| crystal | case | method | remark | ΔE of ligand uptake [eV] |
|---|---|---|---|---|
| CaF2(111) | reaction Ca* + pyridine(g) → Ca(py)* (py = pyridine) at a top Ca atom (originally bonded to 7 F), 1.52 nm^2 surface supercell | RPBE//r2SCAN+rVV10 | not checked against measurements | -0.13 |
| ZnF2(110) | reaction Zn* + CH3CN(g) → Zn(CH3CN)* at a top Zn atom (originally bonded to 5 F), 1.65 nm^2 surface supercell | RPBE//r2SCAN+rVV10 | not checked against measurements | -0.52 |
| HfF4(-111) | reaction Hf(C2H5)3* + F* + Zn(C2H5)2(g) → Hf(C2H5)4* + ZnF(C2H5)(g) at a top Hf atom (originally bonded to 6 F), 1.78 nm^2 surface supercell | RPBE//r2SCAN+rVV10 | not checked against measurements | 2.24 |
| adatom-bearing Ni(111) | reaction NiCl2* + pyridine(g) → NiCl2(py)* (py = pyridine) at the added Ni atom (originally bonded to 3 Ni), 1.30 nm^2 surface supercell | rev-vdW-DF2//r2SCAN+rVV10 | not checked against measurements; a state may be metastable | -1.68 |
| CuI(110) | reaction Cu* + I* + CH4(g) → Cu(CH3)* + HI(g) at a top Cu atom (originally bonded to 3 I), 1.52 nm^2 surface supercell | r2SCAN+rVV10 | not checked against measurements; includes a rearrangement of the surface | 2.60 |
| fluorinated m-ZrO2(-111), F areal density 18.0 × 10¹⁴ cm⁻² | reaction Zr* + F* + H2O(g) → Zr(OH)* + HF(g) at a top Zr atom (originally bonded to 6 F; already out on the surface, 6.4 Å from its lattice site), on a reconstructed surface, cell area 1.33 nm² | rev-vdW-DF2//r2SCAN+rVV10 | not checked against measurements; includes a rearrangement of the surface; the surface has many rebuilt forms, and lower ones may exist; the surface is metastable, as it has a lower form | 0.63 |
| SrF2(111) | reaction Sr* + F* + iPrOH(g) → Sr(OiPr)* + HF(g) at a top Sr atom (originally bonded to 7 F), 1.29 nm^2 surface supercell | rev-vdW-DF2//r2SCAN+rVV10 | not checked against measurements | 0.70 |
| clean CoO(100) | reaction Co(Me2amd)* + H(Me2amd)(g) → Co(Me2amd)2* + H* (on O) (Me2amd = N,N'-dimethylacetamidinate) at a top Co atom (originally bonded to 5 O), 1.42 nm^2 surface supercell | RPBE//r2SCAN+rVV10 | not checked against measurements; a state may be metastable; crowded by its periodic images; includes a rearrangement of the surface | -0.32 |
| MgF2(110) | reaction Mg(NH2)* + F* + NH3(g) → Mg(NH2)2* + HF(g) at a top Mg atom (originally bonded to 5 F), 1.58 nm^2 surface supercell | r2SCAN+rVV10 | not checked against measurements; a state may be metastable | 1.83 |
| LiF(100) | reaction Li* + F* + H2O(g) → Li(OH)* + HF(g) at a top Li atom (originally bonded to 5 F), 1.18 nm² cell | rev-vdW-DF2//r2SCAN+rVV10 | not checked against measurements | 0.99 |
| GaF3(01-12) at its sixfold site | reaction GaBr* + F* + SiBr4(g) → GaBr2* + SiFBr3(g) at a top Ga atom (originally bonded to 6 F), 2.01 nm² cell | r2SCAN+rVV10 | not checked against measurements; a state may be metastable | -0.56 |
| non-crystalline HfOF2 | reaction Hf(acac)2* + F* + Hacac(g) → Hf(acac)3* + HF(g) at a top Hf atom (originally bonded to 6 F), 1.39 nm^2 surface supercell | ωB97M-V//r2SCAN+rVV10 | not checked against measurements; a state may be metastable; crowded by its periodic images; one site of one small amorphous model | -0.34 |
| clean CaO(100) | reaction Ca* + CH3OH(g) → Ca(OCH3)* + H* (on O) at a top Ca atom (originally bonded to 5 O), 1.37 nm^2 surface supercell | ωB97M-V//r2SCAN+rVV10 | not checked against measurements | -1.04 |
| SnF4(001) | reaction Sn* + PEt3(g) → Sn(PEt3)* at a top Sn atom (originally bonded to 6 F), 1.65 nm^2 surface supercell | rev-vdW-DF2//r2SCAN+rVV10 | not checked against measurements; a state may be metastable | -2.77 |
| adatom-bearing W(110) | reaction W(CO)* + CO(g) → W(CO)2* at the added W atom (originally bonded to 4 W), 1.77 nm^2 surface supercell | RPBE//r2SCAN+rVV10 | not checked against measurements; a state may be metastable | -1.93 |
| InF3(01-12) | reaction In(dmae)* + F* + Hdmae(g) → In(dmae)2* + HF(g) (dmae = 2-dimethylaminoethoxide) at a top In atom (originally bonded to 6 F), 1.17 nm^2 surface supercell | ωB97M-V//r2SCAN+rVV10 | not checked against measurements | -0.57 |
| β-ZrF4(100) with one extra ZrF4 unit | reaction Zr(CH3COO)2* + F* + CH3COOH(g) → Zr(CH3COO)3* + HF(g) at the added Zr atom (originally bonded to 6 F), 1.54 nm^2 surface supercell | HSE06-D3(BJ)//r2SCAN+rVV10 | not checked against measurements; crowded by its periodic images | -0.45 |
| bare bixbyite In2O3(111) | reaction InCl3(THF)* + THF(g) → InCl3(THF)2* at a top In atom (originally bonded to 5 O), 1.78 nm² cell | HSE06-D3(BJ)//r2SCAN+rVV10 | not checked against measurements; a state may be metastable | -0.78 |
| fluorinated rutile SnO2(110), with 9.3 F per nm² | reaction Sn(tfac)3* + F* + Htfac(g) → Sn(tfac)4* + HF(g) (tfac = trifluoroacetylacetonate) at a top Sn atom (originally bonded to 5 O and 1 F), 1.29 nm² cell | ωB97M-V//r2SCAN+rVV10 | not checked against measurements; a state may be metastable; crowded by its periodic images; sensitive to the slab's thickness; the last uptake includes an O atom's return to its site | 1.24 |
| CuBr(110) | reaction Cu* + TMEDA(g) → Cu(TMEDA)* (TMEDA = tetramethylethylenediamine) at a top Cu atom (originally bonded to 3 Br), 1.78 nm² cell | rev-vdW-DF2//r2SCAN+rVV10 | not checked against measurements; the whole slab distorted, so it may not be the real surface | -1.20 |
| 6-fold site of α-AlF3(01-12) | reaction Al* + F* + Ga(NMe2)3(g) → Al(NMe2)* + GaF(NMe2)2(g) at a top Al atom (originally bonded to 6 F), 1.92 nm^2 surface supercell | rev-vdW-DF2//r2SCAN+rVV10 | not checked against measurements | 0.41 |
| fluorinated α-Al2O3(0001), with 15.3 F per nm² | reaction Al(CF3COO)* + F* + CF3COOH(g) → Al(CF3COO)2* + HF(g) at a top Al atom (originally bonded to 3 O and 3 F), 1.37 nm² cell | r2SCAN+rVV10 | not checked against measurements; a state may be metastable | 0.93 |
| CdF2(111) | reaction Cd* + F* + C2H6(g) → Cd(C2H5)* + HF(g) at a top Cd atom (originally bonded to 7 F), 1.50 nm^2 surface supercell | r2SCAN+rVV10 | not checked against measurements; a state may be metastable | 2.18 |
| clean MgO(100) | reaction Mg(OiPr)* + iPrOH(g) → Mg(OiPr)2* + H* (on O) at a top Mg atom (originally bonded to 5 O), 1.41 nm^2 surface supercell | rev-vdW-DF2//r2SCAN+rVV10 | not checked against measurements; a state may be metastable | -1.51 |
| (101) facet of anatase TiO2, fluorinated with 10.3 F per nm² | reaction Ti(NH3)* + NH3(g) → Ti(NH3)2* at a top Ti atom (originally bonded to 4 O and 2 F), 1.16 nm^2 surface supercell | r2SCAN+rVV10 | not checked against measurements; a state may be metastable | -0.77 |
| YF3(010) with a single YF3 unit added | reaction Y(acac)2* + F* + Hacac(g) → Y(acac)3* + HF(g) at the added Y atom (originally bonded to 6 F), 1.66 nm^2 surface supercell | HSE06-D3(BJ)//r2SCAN+rVV10 | not checked against measurements | -0.03 |
| sixfold-coordinated site on ScF3(100) | reaction ScBr* + F* + HBr(g) → ScBr2* + HF(g) at a top Sc atom (originally bonded to 6 F), 1.62 nm^2 surface supercell | rev-vdW-DF2//r2SCAN+rVV10 | not checked against measurements | 0.19 |
| F/NH-terminated β-Si3N4(0001) (6.0 F/nm², 6.0 NH/nm²) | reaction Si* + F* + Zn(C2H5)2(g) → Si(C2H5)* + ZnF(C2H5)(g) at a top Si atom (originally bonded to 3 N and 1 F), 1.50 nm^2 surface supercell | HSE06-D3(BJ)//r2SCAN+rVV10 | not checked against measurements | 0.34 |
| bare α-Fe2O3(01-12) | reaction Fe(OCH3)2* + CH3OH(g) → Fe(OCH3)3* + H* (on O) at a top Fe atom (originally bonded to 5 O), 1.35 nm² cell | RPBE//r2SCAN+rVV10 | not checked against measurements | 0.07 |
| LaCl3(10-10) | reaction La* + SMe2(g) → La(SMe2)* at a top La atom (originally bonded to 8 Cl), 1.96 nm^2 surface supercell | ωB97M-V//r2SCAN+rVV10 | not checked against measurements | -1.07 |
| GaN(0001) with 3 Cl per 4 outermost Ga atoms | reaction Ga* + Cl* + HNMe2(g) → Ga(NMe2)* + HCl(g) at a top Ga atom (originally bonded to 3 N and 2 Cl), 1.05 nm^2 surface supercell | HSE06-D3(BJ)//r2SCAN+rVV10 | not checked against measurements; the polar slab has an unscreened field | 1.27 |
| clean rutile GeO2(110) surface | reaction Ge(HCOO)2* + HCOOH(g) → Ge(HCOO)3* + H* (on O) at a top Ge atom (originally bonded to 5 O), 1.43 nm^2 surface supercell | RPBE//r2SCAN+rVV10 | not checked against measurements; a state may be metastable; sensitive to the slab's thickness | -0.12 |